DFT results

Task: estimate the r2SCAN+rVV10 with HSE06 band edges result for Mn on Sn's site in K2Au2SnS4 in P-1.
Answer: unpaired electrons (charge +1) 2, unpaired electrons (charge 0) 3, unpaired electrons (charge -1) 4 and unpaired electrons (charge -2) 5